We ran LAK on triclinic Hf2Nb5VS12 [P1] (remark: doubtful: it includes the strain energy of another functional's geometry) and found that its energy of mixing from HfNb3S6 and HfV3S6 in the R-3 structure is 3.476 meV/atom.
We ran r2SCAN-L on triclinic Hf2Nb3V3S12 [P1] (remark: doubtful: it includes the strain energy of another functional's geometry) and found that its energy of mixing from HfNb3S6 and HfV3S6 in the R-3 structure is 6.630 meV/atom.